| Formula | Symmetry | System | Functional | Work function [eV] |
|---|---|---|---|---|
| HgGeSb2 | I-42d | (110) surface, 6.7 Å film | r2SCAN+SOC | 4.83 |